At the PBEsol ΔSCF on r2SCAN+rVV10 geometries level, a surface Rh atom (bonded to H and 9 Rh, and to C of the adsorbate; 0.1 Å above the adsorbate-free surface's top heavy atom) beside reacted GaMe3 (split into CH3Ga (on Rh) and 2 × CH3 (on Rh)) on bare Rh(111) surface (1.01 nm⁻² coverage) (remark: its lab check passed, but had no case like this; other products may be lower) shows a Rh 3d5/2 core-electron binding energy (CEBE) from E$_{F}$ on a scale anchored to one measured line of 307.06 eV and a Rh 3d5/2 binding energy shift relative to the substrate peak of -0.16 eV.